r²SCAN+rVV10 run on amorphous SiO2 with 1.4 free OH per nm², etch step (*O)3Si(OH) + HF(g) + NH3(g) → (*O)2SiF(OH) + *OH + NH3(g) (HF breaking the Si-O back bond, with NH3 as the proton's relay), at the Si that starts bonded to O at 1.62, O at 1.63, O at 1.65 and O at 1.66 Å, whose 1.66 Å bond breaks, 1.45 nm² cell (remark: one patch of a glass that a learned potential made; one site of one small amorphous model; the surface is metastable, as it has a lower form) finished: E_HOMO (slab, before reaction, vs. vacuum) = -8.00 eV, lowest unoccupied level of the slab relative to the vacuum level before reaction = -2.22 eV